DFT results

Ga₅Al₃Sb₈ in Cm, no. 8, neutral Sb_Ga (site 3 of 5), 48-atom simulation cell, with respect to the elemental phases by r2SCAN+D4 (remark: doubtful: it includes the strain energy of another functional's geometry) → formation energy E_f 2.03 eV
HfGaAl (001) surface in P4/nmm, no. 129, 20.9 Å thick film by MACE-MPA-0 (machine-learned potential) → surface energy 1.47 J/m²
VGaO₂, slab model of the (112̄0) surface, thickness ≈ 8 Å, indices referred to the ordered cell by PBEsol → density of states within about 0.2 eV of the Fermi energy 0.309 states/eV per atom
Fe5Si in Cmmm, (010) surface, 17.7 Å film by N12 → WF 4.76 eV
Al₂BAs₃ (010) surface in Imm2, no. 44, 11.4 Å thick film by GW (G₀W₀@r2SCAN) → calculated band gap E_g 1.56 eV
Mn₂Fe₃ (100) surface in C2/m, no. 12, 5.7 Å thick film by PBEsol → WF 4.14 eV
CsICl₆ in R3̄m, no. 166 by PET-OMat-S (machine-learned potential) → single-crystal elastic constant C44 1.70 GPa, ν_H 0.337, aggregate compressional wave velocity V_P 1.625 km s⁻¹, transverse sound velocity v_t of the polycrystalline aggregate 0.805 km s⁻¹, elastic-constant Debye temperature T_D 81.05 K
Li₂NiO₃ in C2/m, no. 12, Co_Ni, 1-in-12 replacement by PBEsol+U → net magnetic moment of the simulation cell (spin only) 3.007 μB, largest on-site spin moment 2.399 μB
ScZrGa₄ in Imm2, no. 44 by rev-vdW-DF2 (remark: doubtful: it includes the strain energy of another functional's geometry) → formation energy -0.57 eV atom⁻¹
TlInAl2Po4 in I422 by r2SCAN → formation energy -0.32 eV atom⁻¹
Hf₅Rh₄Cu in P4/mmm, no. 123, neutral Cu_Rh (next to 1 Cu, 8 Hf and 5 Rh), 40-atom simulation cell, with respect to the elemental phases by LDA (remark: doubtful: it includes the strain energy of another functional's geometry) → formation energy E_f 1.55 eV
TaSi₂C₃ (010) surface in Cmc2₁, no. 36, 8.5 Å thick film by HSE06 → WF 4.33 eV
HfZrTaS₆ in P3m1, no. 156, Cr_Ta, 1-in-4 replacement by rVV10 (remark: doubtful) → net magnetic moment of the simulation cell (spin only) 2.905 μB
ScCo₄Al₃ in P4/mmm, no. 123, neutral v_Al (site 3 of 3), calculated in a cell of 32 atoms by r2SCAN → density of states within about 0.4 eV of the Fermi energy 0.346 states/eV per atom
Ca₆Pt₅Ag, slab model of the (010) surface, approximately 7 Å thick, {110} in cubic notation by PBEsol (remark: doubtful) → WF 3.13 eV
CuAlTe₂, neutral v_Al in a sheet, calculated in a cell of 36 atoms by HSE06 → WF 4.87 eV